tetragonal SiPd2 [I4/mmm], [100]–[001] shear strain: +3.38%; WC; electronic DOS in a window of about ±0.2 eV centered on the Fermi energy 0.354 states/eV per atom; E_strained − E_unstrained 3.602 meV atom⁻¹; shearing stress 2.414 GPa
tetragonal La2YO2 [I4/mmm]; PBEsol; electronic DOS in a window of about ±0.2 eV centered on the Fermi energy 1.488 states/eV per atom